First-principles data

Q: What does Boltzmann equation in r²SCAN give for BeGeP2 (I-42d, No. 122)?
A: The relative coherence contribution to the lattice thermal conductivity at 300 K (BTE, r2SCAN) is 0.34 %, the maximum-to-minimum directional phonon thermal conductivity ratio at 300 K from the r²SCAN functional is 1.05, the smallest principal value of the lattice thermal conductivity tensor at 300 K calculated with the r²SCAN functional is 66.4 W/m·K, the mode-averaged phonon linewidth normalized by frequency at 300 K with the r2SCAN meta-GGA is 0.2 % and the average lattice thermal conductivity at 300 K from the Boltzmann transport equation with r2SCAN is 67.57 W/m·K.

Task: estimate the Boltzmann equation in r²SCAN+D4 result for HfZrSeS5 (Pm).
Answer: relative coherence contribution to the lattice thermal conductivity at 300 K (BTE, r2SCAN) 1.22 %, average lattice thermal conductivity at 300 K from the Boltzmann transport equation with r2SCAN 9.04 W/m·K, mean relative phonon linewidth at 300 K (dispersion-corrected r2SCAN) 1.4 %, worst-direction phonon thermal conductivity k_ph at 300 K (Boltzmann transport, r2SCAN) 1.22 W/m·K and lattice thermal conductivity anisotropy κ_max/κ_min at 300 K (dispersion-corrected r2SCAN) 14.0

Task: estimate the Boltzmann equation in r²SCAN result for MgAlCrO4 spinel (Imma, No. 74).
Answer: relative coherence contribution to the lattice thermal conductivity at 300 K (BTE, r2SCAN) 1.03 % and mode-averaged phonon linewidth normalized by frequency at 300 K with the r2SCAN meta-GGA 0.6 %

Task: estimate the Boltzmann equation in r²SCAN result for Zn2SnGeP4 (I-4, No. 82).
Answer: relative coherence contribution to the lattice thermal conductivity at 300 K (BTE, r2SCAN) 0.24 %, max-to-min anisotropy ratio of the phonon thermal conductivity at 300 K from r²SCAN BTE calculations 1.02, worst-direction phonon thermal conductivity k_ph at 300 K (Boltzmann transport, r2SCAN) 32.04 W/m·K, mean fractional phonon linewidth at T = 300 K from r²SCAN Boltzmann transport calculations 0.63 % and average lattice thermal conductivity at 300 K from the Boltzmann transport equation with r2SCAN 32.53 W/m·K

Task: estimate the Boltzmann equation in r²SCAN+rVV10 result for MgHg2Cd2Te5 (I-4m2, No. 119).
Answer: relative coherence contribution to the lattice thermal conductivity at 300 K (BTE, r2SCAN) 13.60 %, max-to-min anisotropy ratio of the phonon thermal conductivity at 300 K from r²SCAN BTE calculations 1.50, worst-direction phonon thermal conductivity k_ph at 300 K (Boltzmann transport, r2SCAN) 0.50 W/m·K, mean fractional phonon linewidth at T = 300 K from r²SCAN Boltzmann transport calculations 5.80 % and average κ_lat (r2SCAN+vdW, 300 K) 0.662 W/m·K

Task: estimate the Boltzmann equation in r²SCAN+rVV10 result for BiScTe3 (R3m, No. 160) (remark: relaxed again to a volume 8% larger than its try's).
Answer: relative coherence contribution to the lattice thermal conductivity at 300 K (BTE, r2SCAN) 2.13 %, max-to-min anisotropy ratio of the phonon thermal conductivity at 300 K from r²SCAN BTE calculations 3.11, lattice thermal conductivity along the least conductive direction at 300 K (dispersion-corrected r2SCAN) 0.971 W/m·K, mean relative phonon linewidth at 300 K (dispersion-corrected r2SCAN) 1.8 % and average lattice thermal conductivity at 300 K from the Boltzmann transport equation with r2SCAN 2.34 W/m·K

Task: estimate the Boltzmann equation in r²SCAN result for chalcopyrite silver aluminium diselenide (I-42d, No. 122).
Answer: relative coherence contribution to the lattice thermal conductivity at 300 K (BTE, r2SCAN) 14.90 %, max-to-min anisotropy ratio of the phonon thermal conductivity at 300 K from r²SCAN BTE calculations 1.28, worst-direction phonon thermal conductivity k_ph at 300 K (Boltzmann transport, r2SCAN) 0.72 W/m·K, mean fractional phonon linewidth at T = 300 K from r²SCAN Boltzmann transport calculations 4.43 % and isotropic average of the lattice thermal conductivity at 300 K at the r2SCAN level 0.852 W/m·K

Q: What does Boltzmann equation in r²SCAN give for ZnBeO2 (I-42d, No. 122)?
A: The relative coherence contribution to the lattice thermal conductivity at 300 K (BTE, r2SCAN) is 1.14 %, the max-to-min anisotropy ratio of the phonon thermal conductivity at 300 K from r²SCAN BTE calculations is 1.20, the worst-direction phonon thermal conductivity k_ph at 300 K (Boltzmann transport, r2SCAN) is 23.46 W/m·K, the mean fractional phonon linewidth at T = 300 K from r²SCAN Boltzmann transport calculations is 0.89 % and the average lattice thermal conductivity at 300 K from the Boltzmann transport equation with r2SCAN is 26.62 W/m·K.

Q: What does Boltzmann equation in r²SCAN give for Ga3AlO6 (P-1)?
A: The relative coherence contribution to the lattice thermal conductivity at 300 K (BTE, r2SCAN) is 3.00 %, the maximum-to-minimum directional phonon thermal conductivity ratio at 300 K from the r²SCAN functional is 1.32, the smallest principal value of the lattice thermal conductivity tensor at 300 K calculated with the r²SCAN functional is 13.25 W/m·K, the mode-averaged phonon linewidth normalized by frequency at 300 K with the r2SCAN meta-GGA is 1.1 % and the average lattice thermal conductivity at 300 K from the Boltzmann transport equation with r2SCAN is 15.73 W/m·K.

Q: What does Boltzmann equation in r²SCAN give for SrY2S4 (Pnma)?
A: The relative coherence contribution to the lattice thermal conductivity at 300 K (BTE, r2SCAN) is 10.02 %, the max-to-min anisotropy ratio of the phonon thermal conductivity at 300 K from r²SCAN BTE calculations is 2.75, the worst-direction phonon thermal conductivity k_ph at 300 K (Boltzmann transport, r2SCAN) is 1.44 W/m·K, the mode-averaged phonon linewidth normalized by frequency at 300 K with the r2SCAN meta-GGA is 1.9 % and the average lattice thermal conductivity at 300 K from the Boltzmann transport equation with r2SCAN is 2.49 W/m·K.

Task: estimate the Boltzmann equation in r²SCAN+rVV10 result for Ag2ZnGeTe4 (I-4, No. 82).
Answer: relative coherence contribution to the lattice thermal conductivity at 300 K (BTE, r2SCAN) 7.17 %, max-to-min anisotropy ratio of the phonon thermal conductivity at 300 K from r²SCAN BTE calculations 1.02, worst-direction phonon thermal conductivity k_ph at 300 K (Boltzmann transport, r2SCAN) 1.24 W/m·K, mean fractional phonon linewidth at T = 300 K from r²SCAN Boltzmann transport calculations 3.97 %, average lattice thermal conductivity at 300 K from the Boltzmann transport equation with r2SCAN 1.26 W/m·K and average κ_lat (r2SCAN+vdW, 300 K, grain size 20 nm) 0.557 W/m·K

Task: estimate the Boltzmann equation in r²SCAN result for grossite monocalcium dialuminate.
Answer: relative coherence contribution to the lattice thermal conductivity at 300 K (BTE, r2SCAN) 7.00 %, max-to-min anisotropy ratio of the phonon thermal conductivity at 300 K from r²SCAN BTE calculations 1.53, worst-direction phonon thermal conductivity k_ph at 300 K (Boltzmann transport, r2SCAN) 7.98 W/m·K, mode-averaged phonon linewidth normalized by frequency at 300 K with the r2SCAN meta-GGA 1.2 % and average lattice thermal conductivity at 300 K from the Boltzmann transport equation with r2SCAN 9.66 W/m·K

Q: What does Boltzmann equation in r²SCAN give for magnesium antimonate (MgSb2O6) (P4_2/mnm, No. 136)?
A: The relative coherence contribution to the lattice thermal conductivity at 300 K (BTE, r2SCAN) is 1.03 %, the max-to-min anisotropy ratio of the phonon thermal conductivity at 300 K from r²SCAN BTE calculations is 1.20, the worst-direction phonon thermal conductivity k_ph at 300 K (Boltzmann transport, r2SCAN) is 27.52 W/m·K, the mean fractional phonon linewidth at T = 300 K from r²SCAN Boltzmann transport calculations is 0.71 % and the average lattice thermal conductivity at 300 K from the Boltzmann transport equation with r2SCAN is 29.33 W/m·K.

Q: What does Boltzmann equation in r²SCAN give for CsNdZnTe3 (Cmcm, No. 63)?
A: The relative coherence contribution to the lattice thermal conductivity at 300 K (BTE, r2SCAN) is 11.45 %, the max-to-min anisotropy ratio of the phonon thermal conductivity at 300 K from r²SCAN BTE calculations is 4.01, the worst-direction phonon thermal conductivity k_ph at 300 K (Boltzmann transport, r2SCAN) is 0.31 W/m·K, the mode-averaged phonon linewidth normalized by frequency at 300 K with the r2SCAN meta-GGA is 3.5 % and the isotropic average of the lattice thermal conductivity at 300 K at the r2SCAN level is 0.744 W/m·K.

Task: estimate the Boltzmann equation in r²SCAN+rVV10 result for imiterite (Ag2HgS2) (P21/c).
Answer: relative coherence contribution to the lattice thermal conductivity at 300 K (BTE, r2SCAN) 29.92 %, max-to-min anisotropy ratio of the phonon thermal conductivity at 300 K from r²SCAN BTE calculations 1.26, worst-direction phonon thermal conductivity k_ph at 300 K (Boltzmann transport, r2SCAN) 0.43 W/m·K, mean fractional phonon linewidth at T = 300 K from r²SCAN Boltzmann transport calculations 7.89 % and average lattice thermal conductivity at 300 K from the Boltzmann transport equation with r2SCAN 0.50 W/m·K

Q: What does Boltzmann equation in r²SCAN+rVV10 give for TaI2Cl2 (Immm, No. 71)?
A: The relative coherence contribution to the lattice thermal conductivity at 300 K (BTE, r2SCAN) is 2.25 %, the max-to-min anisotropy ratio of the phonon thermal conductivity at 300 K from r²SCAN BTE calculations is 6.43, the worst-direction phonon thermal conductivity k_ph at 300 K (Boltzmann transport, r2SCAN) is 0.84 W/m·K, the mean fractional phonon linewidth at T = 300 K from r²SCAN Boltzmann transport calculations is 1.38 % and the average lattice thermal conductivity at 300 K from the Boltzmann transport equation with r2SCAN is 2.36 W/m·K.

Q: What does Boltzmann equation in r²SCAN give for Y2HfO5 (Cmcm, No. 63)?
A: The relative coherence contribution to the lattice thermal conductivity at 300 K (BTE, r2SCAN) is 3.36 %, the max-to-min anisotropy ratio of the phonon thermal conductivity at 300 K from r²SCAN BTE calculations is 1.60, the worst-direction phonon thermal conductivity k_ph at 300 K (Boltzmann transport, r2SCAN) is 7.32 W/m·K, the mean fractional phonon linewidth at T = 300 K from r²SCAN Boltzmann transport calculations is 1.70 %, the average lattice thermal conductivity at 300 K from the Boltzmann transport equation with r2SCAN is 10.11 W/m·K and the mean phonon thermal conductivity κ_ph at 300 K and 20 nm grain size calculated with the r2SCAN functional is 3.77 W/m·K.

Task: estimate the Boltzmann equation in r²SCAN+rVV10 result for Sc3AsTe3 (P2_1/m, No. 11).
Answer: relative coherence contribution to the lattice thermal conductivity at 300 K (BTE, r2SCAN) 2.69 % and mean fractional phonon linewidth at T = 300 K from r²SCAN Boltzmann transport calculations 1.06 %

Task: estimate the Boltzmann equation in r²SCAN result for Mg2CdZn2Se5 (I-4m2, No. 119).
Answer: relative coherence contribution to the lattice thermal conductivity at 300 K (BTE, r2SCAN) 2.00 %, maximum-to-minimum directional phonon thermal conductivity ratio at 300 K from the r²SCAN functional 1.86, smallest principal value of the lattice thermal conductivity tensor at 300 K calculated with the r²SCAN functional 4.55 W/m·K, mode-averaged phonon linewidth normalized by frequency at 300 K with the r2SCAN meta-GGA 1.0 % and average lattice thermal conductivity at 300 K from the Boltzmann transport equation with r2SCAN 7.17 W/m·K

Task: estimate the Boltzmann equation in r²SCAN result for GaSiO3 (P-31m).
Answer: relative coherence contribution to the lattice thermal conductivity at 300 K (BTE, r2SCAN) 1.36 %, maximum-to-minimum directional phonon thermal conductivity ratio at 300 K from the r²SCAN functional 1.01, smallest principal value of the lattice thermal conductivity tensor at 300 K calculated with the r²SCAN functional 28.95 W/m·K, mode-averaged phonon linewidth normalized by frequency at 300 K with the r2SCAN meta-GGA 1.1 % and average lattice thermal conductivity at 300 K from the Boltzmann transport equation with r2SCAN 29.12 W/m·K

Q: What does Boltzmann equation in r²SCAN give for CaV2O6 (C2/m)?
A: The relative coherence contribution to the lattice thermal conductivity at 300 K (BTE, r2SCAN) is 10.81 %, the max-to-min anisotropy ratio of the phonon thermal conductivity at 300 K from r²SCAN BTE calculations is 3.68, the smallest principal value of the lattice thermal conductivity tensor at 300 K calculated with the r²SCAN functional is 1.87 W/m·K, the mean fractional phonon linewidth at T = 300 K from r²SCAN Boltzmann transport calculations is 3.75 % and the average lattice thermal conductivity at 300 K from the Boltzmann transport equation with r2SCAN is 4.06 W/m·K.

Task: estimate the Boltzmann equation in r²SCAN+rVV10 result for Ga2GeSe (I-42d, No. 122).
Answer: relative coherence contribution to the lattice thermal conductivity at 300 K (BTE, r2SCAN) 1.74 %, max-to-min anisotropy ratio of the phonon thermal conductivity at 300 K from r²SCAN BTE calculations 1.06, worst-direction phonon thermal conductivity k_ph at 300 K (Boltzmann transport, r2SCAN) 10.25 W/m·K, mean fractional phonon linewidth at T = 300 K from r²SCAN Boltzmann transport calculations 1.10 % and average lattice thermal conductivity at 300 K from the Boltzmann transport equation with r2SCAN 10.63 W/m·K

Q: What does Boltzmann equation in r²SCAN give for Sr2ZrO4 (P4_2/ncm, No. 138)?
A: The relative coherence contribution to the lattice thermal conductivity at 300 K (BTE, r2SCAN) is 32.60 %, the max-to-min anisotropy ratio of the phonon thermal conductivity at 300 K from r²SCAN BTE calculations is 1.77, the worst-direction phonon thermal conductivity k_ph at 300 K (Boltzmann transport, r2SCAN) is 1.34 W/m·K, the mean fractional phonon linewidth at T = 300 K from r²SCAN Boltzmann transport calculations is 5.73 % and the isotropic average of the lattice thermal conductivity at 300 K at the r2SCAN level is 2.02 W/m·K.

Task: estimate the Boltzmann equation in r²SCAN result for NaCaNdF6 (P3, No. 143).
Answer: relative coherence contribution to the lattice thermal conductivity at 300 K (BTE, r2SCAN) 13.34 %, max-to-min anisotropy ratio of the phonon thermal conductivity at 300 K from r²SCAN BTE calculations 1.64, worst-direction phonon thermal conductivity k_ph at 300 K (Boltzmann transport, r2SCAN) 2.42 W/m·K, mean fractional phonon linewidth at T = 300 K from r²SCAN Boltzmann transport calculations 3.00 % and isotropic average of the lattice thermal conductivity at 300 K at the r2SCAN level 2.93 W/m·K

Q: What does Boltzmann equation in r²SCAN give for CaMg2UN4 (I4/mmm, No. 139)?
A: The relative coherence contribution to the lattice thermal conductivity at 300 K (BTE, r2SCAN) is 5.66 %, the max-to-min anisotropy ratio of the phonon thermal conductivity at 300 K from r²SCAN BTE calculations is 1.22, the worst-direction phonon thermal conductivity k_ph at 300 K (Boltzmann transport, r2SCAN) is 6.96 W/m·K, the mean fractional phonon linewidth at T = 300 K from r²SCAN Boltzmann transport calculations is 4.12 % and the isotropic average of the lattice thermal conductivity at 300 K at the r2SCAN level is 7.47 W/m·K.

Task: estimate the Boltzmann equation in r²SCAN result for MgSbF5 (P2_1/c, No. 14).
Answer: relative coherence contribution to the lattice thermal conductivity at 300 K (BTE, r2SCAN) 35.65 %, max-to-min anisotropy ratio of the phonon thermal conductivity at 300 K from r²SCAN BTE calculations 1.47, worst-direction phonon thermal conductivity k_ph at 300 K (Boltzmann transport, r2SCAN) 1.52 W/m·K, mean fractional phonon linewidth at T = 300 K from r²SCAN Boltzmann transport calculations 4.68 % and isotropic average of the lattice thermal conductivity at 300 K at the r2SCAN level 1.87 W/m·K

Task: estimate the Boltzmann equation in r²SCAN result for GaAlN2 (P3m1, No. 156).
Answer: relative coherence contribution to the lattice thermal conductivity at 300 K (BTE, r2SCAN) 0.03 %, max-to-min anisotropy ratio of the phonon thermal conductivity at 300 K from r²SCAN BTE calculations 1.61, worst-direction phonon thermal conductivity k_ph at 300 K (Boltzmann transport, r2SCAN) 132.65 W/m·K, mode-averaged phonon linewidth normalized by frequency at 300 K with the r2SCAN meta-GGA 0.3 % and average lattice thermal conductivity at 300 K from the Boltzmann transport equation with r2SCAN 186.33 W/m·K

Q: What does Boltzmann equation in r²SCAN give for Nd3AuO (Cmcm)?
A: The relative coherence contribution to the lattice thermal conductivity at 300 K (BTE, r2SCAN) is 6.95 % and the mean fractional phonon linewidth at T = 300 K from r²SCAN Boltzmann transport calculations is 2.65 %.

Task: estimate the Boltzmann equation in r²SCAN result for BaGa4O7 (C2/c).
Answer: relative coherence contribution to the lattice thermal conductivity at 300 K (BTE, r2SCAN) 8.34 %, max-to-min anisotropy ratio of the phonon thermal conductivity at 300 K from r²SCAN BTE calculations 1.67, worst-direction phonon thermal conductivity k_ph at 300 K (Boltzmann transport, r2SCAN) 3.70 W/m·K, mode-averaged phonon linewidth normalized by frequency at 300 K with the r2SCAN meta-GGA 1.9 % and average lattice thermal conductivity at 300 K from the Boltzmann transport equation with r2SCAN 4.62 W/m·K

Task: estimate the Boltzmann equation in r²SCAN result for 2H-AgGaO2 (P63/mmc).
Answer: relative coherence contribution to the lattice thermal conductivity at 300 K (BTE, r2SCAN) 0.88 %, max-to-min anisotropy ratio of the phonon thermal conductivity at 300 K from r²SCAN BTE calculations 1.39, worst-direction phonon thermal conductivity k_ph at 300 K (Boltzmann transport, r2SCAN) 20.38 W/m·K, mean fractional phonon linewidth at T = 300 K from r²SCAN Boltzmann transport calculations 1.45 % and average lattice thermal conductivity at 300 K from the Boltzmann transport equation with r2SCAN 23.01 W/m·K

Task: estimate the Boltzmann equation in r²SCAN+rVV10 result for SrCaMgBi2 (Cmc2_1, No. 36).
Answer: relative coherence contribution to the lattice thermal conductivity at 300 K (BTE, r2SCAN) 5.04 %, max-to-min anisotropy ratio of the phonon thermal conductivity at 300 K from r²SCAN BTE calculations 2.03, worst-direction phonon thermal conductivity k_ph at 300 K (Boltzmann transport, r2SCAN) 1.09 W/m·K, mean fractional phonon linewidth at T = 300 K from r²SCAN Boltzmann transport calculations 2.07 % and average κ_lat (r2SCAN+vdW, 300 K) 1.57 W/m·K

Q: What does Boltzmann equation in r²SCAN give for double perovskite Ca2InTaO6?
A: The relative coherence contribution to the lattice thermal conductivity at 300 K (BTE, r2SCAN) is 11.20 %, the max-to-min anisotropy ratio of the phonon thermal conductivity at 300 K from r²SCAN BTE calculations is 1.13, the worst-direction phonon thermal conductivity k_ph at 300 K (Boltzmann transport, r2SCAN) is 4.71 W/m·K, the mean fractional phonon linewidth at T = 300 K from r²SCAN Boltzmann transport calculations is 2.37 % and the isotropic average of the lattice thermal conductivity at 300 K at the r2SCAN level is 5 W/m·K.